Computed values

Crystal & System & Functional & Remark & ΔE$_{ads}$ (negative means binding) [eV] \\
\hline
MoF$_6$ adsorbed at the bare (0001) face of β-Si$_3$N$_4$ & coverage 0.67 per nm², intact & r2SCAN+rVV10 & not checked against measurements; partly dissociated, with a bond stretched by over 18%; the gap nearly closes, so it's sensitive to the cell and method; the surface is metastable, as it has a lower form; at best metastable, as a reacted form is lower in r2SCAN+rVV10 & -1.80 \\